Computed values

We ran G0W0 with spin-orbit coupling on CsVO2Cl2 (Pnma) and found that its calculated energy gap is 5.95 eV.
We ran r²SCAN+rVV10 on As₂Te (No. 164) and found that its volume per atom is 24.9 Å3/atom.
We ran r²SCAN on a CoNi₁₂Ga₂Sb(101) slab (No. 139) and found that its specific surface energy is 1.95 J m⁻².
When a Ca₂₆ThC₂₇Se₉(022̄1) slab (No. 156) is calculated with r²SCAN, the specific surface energy is 0.82 J m⁻².
We ran r²SCAN on LiAc₂I₃ (No. 139) and found that its bulk modulus K is 25 GPa.
When CaSmNi₂Ga₂ (No. 99) is calculated with r²SCAN (remark: 4f moments left out), the maximum magnetic moment on an individual atom is 0.42 μB, the magnetization is 0.00 T, the abs(P(EF)) is 0.00 % and the E(lowest non-FM order) − E(FM) is -7 meV per magnetic atom.
When a ScIrO₄(001) slab (No. 14) is calculated with r²SCAN, the specific surface energy is 1.33 J m⁻².
We ran r²SCAN+rVV10 on VBO4 (I-4) and found that its crystallographic density Dx is 2.62 g/cc, its E_hull (compound itself excluded from the hull) is 39 meV atom⁻¹ and its atomization energy per atom is 6.27 eV/atom.
When CaPtSiO₅ (No. 15) is calculated with HSE06, the calculated direct gap Eg^dir is 2.38 eV.
When Cd₂TeSe (No. 122) is calculated with r²SCAN+rVV10, the crystallographic density Dx is 5.71 g/cc, the E_hull (compound itself excluded from the hull) is 7 meV atom⁻¹ and the atomization energy per atom is 2.57 eV/atom.
We ran r²SCAN on a neutral N monovacancy (V_N) in MnScHf₃N₅ (No. 8) (in the nitrogen-rich limit) and found that its energy of formation is 3.45 eV.
When AcInGe (Cmcm) is calculated with r²SCAN, the crystallographic density Dx is 7.58 g/cc, the atomization energy per atom is 3.85 eV/atom and the density of states at the Fermi level is 0.567 per eV per atom.
When MgTi₄C₂N₃ (No. 194) is calculated with r²SCAN, the formation enthalpy is -1.33 eV/atom.
We ran r²SCAN+rVV10 on LiAuF₆ (No. 148) and found that its magnetization M is 0.00 μ_B/atom.
When FeNi₂Pd₃ (No. 65) is calculated with r²SCAN, the magnetization M is 1.01 μ_B/atom.
We ran r²SCAN on LaTiSbO6 (P-1) and found that its formation enthalpy is -2.84 eV/atom.
We ran r²SCAN+U on BeCo35O36 (Pm) and found that its maximum magnetic moment on an individual atom is 2.46 μB, its magnetization is 0.00 T and its E(lowest non-FM order) − E(FM) is -56 meV per magnetic atom.
When the (001) surface of RhPt3Sb4 (P2/m) is calculated with r²SCAN, the specific surface energy is 0.67 J m⁻².
When ScHfW₃C₅ (No. 51) is calculated with r²SCAN, the formation enthalpy is -0.45 eV/atom.
When the (101) surface of V3WRe4OsAl (I4/mmm) is calculated with r²SCAN, the specific surface energy is 3.41 J m⁻².
We ran r²SCAN+U on LiGd₇Cu₁₅TaO₃₂ (No. 1) and found that its crystallographic density Dx is 7.48 g/cc and its E_hull (compound itself excluded from the hull) is 38 meV atom⁻¹.
When Ca₂Hf₃Ge₄ (No. 62) is calculated with r²SCAN, the crystallographic density Dx is 7.92 g/cc, the E_hull (compound itself excluded from the hull) is 60 meV atom⁻¹, the atomization energy per atom is 5.01 eV/atom and the density of states at the Fermi level is 0.36 per eV per atom.
When CuTcO₄ (No. 215) is calculated with r²SCAN+U+rVV10, the shear modulus is 22 GPa and the elastic modulus (E) is 60 GPa.
When PbGe₅O₁₂ (No. 162) is calculated with r²SCAN, the crystallographic density Dx is 7.08 g/cc, the E_hull (compound itself excluded from the hull) is 64 meV atom⁻¹ and the atomization energy per atom is 4.75 eV/atom.
When H₂SiCO (No. 36) is calculated with HSE06, the calculated energy gap is 6.21 eV.
We ran r²SCAN on Zr₅ZnSn₃ (No. 63) and found that its formation enthalpy is -0.49 eV/atom.
We ran r²SCAN on a Mg₄Pd₅Sb₄(112̄0) slab (No. 160) (remark: on (11−20), nearest to Pd) and found that its r2SCAN H₂(g) dissociative chemisorption barrier is 0.13 eV, its H₂ dissociation TS energy (r2SCAN) is 0.13 eV and its DFT-r2SCAN energy of side-by-side H₂ dissociation products is -0.09 eV.
We ran r²SCAN+rVV10 on a neutral Ag monovacancy (V_Ag) in AgScTe₂ (No. 164) and found that its vacancy-induced Δμ_tot is 0.00 μB.
We ran r²SCAN+rVV10 on a SnSe₂(012̄) slab (No. 2) and found that its specific surface energy is 0.23 J m⁻².
Experiment gives Ni(NO3)2 (phase not stated) a formation enthalpy of -102.2 kcal/mol (298 K). We ran PBEsol on Ni(NO₃)₂ (No. 2) and found that its formation enthalpy is -0.47 eV/atom.
We ran r²SCAN on the (0001) surface of B6O3N4 (P31m) and found that its specific surface energy is 0.06 J m⁻².
Measurements on BeTe (F-43m) find a band gap of 2.8 eV. When zinc-blende BeTe is calculated with G0W0 with the Wannier-Mott model (from r²SCAN) (remark: estimated for the indirect exciton, with the direct one at 5.01 eV, and with the binding by the Wannier-Mott model), the calculated Eg^opt (G0W0+BSE) is 3.17 eV.